DFT results

hexagonal Ti-Zn compound Ti5Zn (P-62m) by r2SCAN -> volumetric mass density 5.07 g cm⁻³
tetragonal Y-Cr-Pt compound YCrPt6 (P4/mmm) by r2SCAN -> volumetric mass density 17 g cm⁻³
monoclinic indium chromium fluoride In2CrF6 (C2/m) by r²SCAN+U+rVV10 -> volumetric mass density 5.09 g cm⁻³
monoclinic Sr4GeN4 (C2/c) by r2SCAN -> volumetric mass density 4.87 g cm⁻³
monoclinic BaSc(AsO4)2 (C2/m) by r2SCAN -> volumetric mass density 4.10 g cm⁻³
LaCuGa2Si (Imm2) by r2SCAN -> volumetric mass density 6.63 g cm⁻³
triclinic C14H10O2 (P-1) by r²SCAN+rVV10 -> volumetric mass density 1.45 g cm⁻³
tetragonal KIn(C2O4)2·4H2O (I41/a) by r²SCAN+rVV10 (remark: elastically unstable) -> volumetric mass density 2.51 g cm⁻³
rhombohedral strontium bismuth oxide Sr3BiO6 (R-3) by r2SCAN -> volumetric mass density 5.73 g cm⁻³
Cu3B6O12·H2O (Fdd2) by r2SCAN -> volumetric mass density 4.10 g cm⁻³
rhombohedral copper manganese oxide CuMn3O8 (R-3m) by r²SCAN+U+rVV10 -> volumetric mass density 4.76 g cm⁻³
rhombohedral sodium strontium cobalt oxide NaSr3CoO6 (R-3c) by r²SCAN+U -> volumetric mass density 4.97 g cm⁻³
hexagonal silver sulfide AgS (P63/mmc) by r2SCAN -> volumetric mass density 5.25 g cm⁻³
orthorhombic Zn-Ga compound ZnGa4 (Fmmm) by r2SCAN -> volumetric mass density 6.52 g cm⁻³
tetragonal Ba4ZnTiTa2O12 (I41/amd) by r2SCAN -> volumetric mass density 7.50 g cm⁻³
BaCrF5 (C2/c) by r²SCAN+U -> volumetric mass density 3.86 g cm⁻³